Calculated properties

Calculations on the reaction Al(CF3COO)2* + F* → AlF(CF3COO)2(g) at the added Al atom (originally bonded to 5 F) on alpha-AlF3 (01-12) slab with one surplus AlF3 formula unit on the surface (A = 1.92 nm² per surface cell) with r2SCAN+rVV10 (remark: not checked against measurements) yield a desorption energy of the etch product of 4.54 eV.